DFT results

transition-state theory on rev-vdW-DF2//r2SCAN+rVV10 run on hydroxylated low-cristobalite SiO2(101) with 4.9 non-geminal silanols per nm², etch step (*CH2)SiF2(CH3) + HF(g) + H2O(g) → *CH3 + H2O(g) + SiF3(CH3)(g) (HF breaking the last Si-C back bond, with H2O as the proton's relay), surface unit cell of 1.63 nm² (remark: r2SCAN+rVV10 missed its lab check on barriers) finished: log10 k_ads→TS (s⁻¹) at 25 °C, adsorbed state as reactant = -20.1, log10 k_ads→TS (s⁻¹) at 250 °C, adsorbed state as reactant = -6.4, log10 k_ads→TS (s⁻¹) at 600 °C, adsorbed state as reactant = 0.9
transition-state theory on HSE06-D3(BJ)//r2SCAN+rVV10 with a ωB97M-V cluster correction run on β-Si3N4(0001) with 6.0 NH2 and 6.0 NH per nm², reaction N-SiI3* + NH3 → N-SiI2(NH2)* + HI (co-reactant's ligand exchange; following N-H* + SiI4 → N-SiI3* + HI; the grafted Si is bonded to one NH of the surface), 1.50 nm² cell (remark: r2SCAN+rVV10 missed its lab check on barriers) finished: log10 surface reaction rate constant (s⁻¹, from the adsorbed state, 300 °C) = 8.4, log10 surface reaction rate constant (s⁻¹, from the adsorbed state, 400 °C) = 9.1
transition-state theory on RPBE//r2SCAN+rVV10 run on Ge(110) surface with all other surface sites capped by H, reaction SiCl3* + H* → SiCl2* + HCl(g) (elimination from an adsorbed fragment; the group's Cl leaves with the other site's H) at two bonded surface atoms (Ge-SiCl3 and Ge-H), surface cell area 1.36 nm² (remark: not checked against measurements; a state with two lone dangling bonds may have a lower, spin-polarized form) finished: log10[k(300 °C)/s⁻¹] = -5.5, log10[k(400 °C)/s⁻¹] = -2.7, log10[k(500 °C)/s⁻¹] = -0.6
transition-state theory on rev-vdW-DF2//r2SCAN+rVV10 run on clean Co(0001), reaction OH* → O* + H* (ligand's decomposition on a metal; following H2O → OH* + H), surface cell area 0.84 nm² (remark: not checked against measurements) finished: log10[k(100 °C)/s⁻¹] = 1.6, log10[k(200 °C)/s⁻¹] = 4.0, log10[k(300 °C)/s⁻¹] = 5.6, log10[k(400 °C)/s⁻¹] = 6.7
transition-state theory on rev-vdW-DF2//r2SCAN+rVV10 run on InN (10-10) surface, otherwise clean, reaction In(CH3)2* + H* → InCH3* + CH4(g) (elimination from an adsorbed fragment; the group's CH3 leaves with the other site's H) at two bonded surface atoms (In-H and N-In(CH3)2), surface cell area 1.61 nm² (remark: not checked against measurements; a lower path may exist; the surface rearranged as it relaxed) finished: common logarithm of the rate constant in s⁻¹ for going from the path's initial state over the barrier at 400 °C = 3.3, common logarithm of the rate constant in s⁻¹ for going from the path's initial state over the barrier at 550 °C = 5.2, common logarithm of the rate constant in s⁻¹ for going from the path's initial state over the barrier at 700 °C = 6.5
transition-state theory on rev-vdW-DF2//r2SCAN+rVV10 run on H-passivated Si(100)-(2×1), each dimer atom bonded to one H, reaction Si-H* + VOCl3 → Si-VOCl2* + HCl (ligand exchange on a hydrogen-ended surface), surface cell area 1.18 nm² (remark: not checked against measurements) finished: log10 k_ads→TS (k in s⁻¹) at 300 °C = 1.4, log10 k_ads→TS (k in s⁻¹) at 400 °C = 3.1
transition-state theory on HSE06-D3(BJ)//r2SCAN+rVV10 run on GaSb (110) surface, otherwise clean, reaction SH* → S* + H* (decomposition of an adsorbed fragment; the group's H moves to a surface Sb atom that is three or more bonds from its site, and its S atom bonds to a surface Sb atom that is bonded to its site) at two bonded surface atoms (Ga-SH and Sb-H), surface cell area 1.58 nm² (remark: r2SCAN+rVV10 missed its lab check on barriers) finished: log10[k(400 °C)/s⁻¹] = -2.1, log10[k(550 °C)/s⁻¹] = 0.6, log10[k(700 °C)/s⁻¹] = 2.4
transition-state theory on r2SCAN+rVV10 run on hydroxylated monoclinic HfO2(-111), with 2.3 terminal OH and 2.3 bridging OH per nm², reaction O-H* + SiH4 → O-SiH3* + H2 (first ligand exchange), 1.31 nm² cell (remark: this method missed its lab check on barriers; the saddle may be that of another motion) finished: log10 surface reaction rate constant (s⁻¹, from the adsorbed state, 300 °C) = 8.7, log10 surface reaction rate constant (s⁻¹, from the adsorbed state, 400 °C) = 9.3
transition-state theory on HSE06-D3(BJ)//r2SCAN+rVV10 run on hydroxylated hexagonal La2O3(0001) with a surface OH concentration of 10.0 × 10¹⁴ cm⁻², reaction O-H* + O-La(OH)2* → (O)2La(OH)* + H2O (condensation; following O-H* + LaCp3 → O-La(C5H5)2* + CpH and then O-La(C5H5)2* + H2O → O-La(C5H5)(OH)* + CpH and then O-La(C5H5)(OH)* + H2O → O-La(OH)2* + CpH; the grafted La is bonded to one O and two OH of the surface), surface cell area 1.20 nm² (remark: not checked against measurements; the products lie above the transition state) finished: log10[k(100 °C)/s⁻¹] = 2.9, log10[k(200 °C)/s⁻¹] = 4.7, log10[k(300 °C)/s⁻¹] = 5.8, log10[k(400 °C)/s⁻¹] = 6.6
transition-state theory on ωB97M-V//r2SCAN+rVV10 run on GaN (10-10) surface, otherwise clean, reaction NH3(g) + CH3* → NH2* + CH4(g) (exchange with a surface group; the molecule's H atom bonds to the surface group's C atom, and the rest of the molecule stays on the surface) at a surface Sc atom next to N, H on an adjacent N, 1.32 nm² surface cell (remark: not checked against measurements) finished: log10 k_ads→TS (k in s⁻¹) at 700 °C = 9.7, log10 k_ads→TS (k in s⁻¹) at 900 °C = 10.2, log10 k_ads→TS (k in s⁻¹) at 1100 °C = 10.6
transition-state theory on RPBE//r2SCAN+rVV10 run on bare Al(111), reaction AlMe2* → AlMe* + Me* (further dissociation; following AlMe3 → AlMe2* + Me*; the grafted Al is bonded to two Al of the surface), 1.10 nm² cell (remark: not checked against measurements) finished: log10[k(100 °C)/s⁻¹] = 6.6, log10[k(200 °C)/s⁻¹] = 7.7, log10[k(300 °C)/s⁻¹] = 8.4, log10[k(400 °C)/s⁻¹] = 8.9
transition-state theory on ωB97M-V//r2SCAN+rVV10 run on AlN(0001) with 3 F per 4 outermost Al atoms, ligand transfer F* + Hacac → acac* + HF, which hands acac to a top Al atom (originally bonded to 3 N and 3 F), surface unit cell of 1.33 nm² (remark: r2SCAN+rVV10 missed its lab check on barriers; a bond has opened before the start, over an unknown barrier; the barrier may be largely the molecule's release from another site; the polar slab has an unscreened field; the products lie above the transition state) finished: log10 k_ads→TS (s⁻¹) at 150 °C, adsorbed state as reactant = 7.2, log10 k_ads→TS (s⁻¹) at 250 °C, adsorbed state as reactant = 8.3, log10 k_ads→TS (s⁻¹) at 350 °C, adsorbed state as reactant = 9.0